Compound; Symmetry; System; Method; Remark; Result
ordered Mg2Hf0.75Zr0.25Pb; I4/mmm; -; r²SCAN; -; "density of electronic states g(E) within roughly 0.4 eV on either side of the Fermi level 0.450 states/eV per atom; mixing energy relative to Mg2HfPb and Mg2ZrPb in the P4/mmm structure -0.571 meV atom⁻¹"
Zr2NbPt9; P4/mmm; iron-on-platinum substitution (Fe_{Pt}) (site 2 of 4), 1 out of 18; GGA-PBEsol; doubtful: the average over energy may be far from the value at the Fermi level itself, and can even change the other way; density of electronic states g(E) within roughly 0.4 eV on either side of the Fermi level 0.454 states/eV per atom
Ba2CaTaO6; C2/m; neutral barium self-interstitial (Ba_{i}), 30-site supercell; r²SCAN+SOC; -; density of electronic states g(E) within roughly 0.4 eV on either side of the Fermi level 0.528 states/eV per atom
Ge7SiC4; P3m1; neutral Si-on-Ge antisite (site 5 of 7), 36-atom cell; r²SCAN+SOC; -; density of electronic states g(E) within roughly 0.4 eV on either side of the Fermi level 0.173 states/eV per atom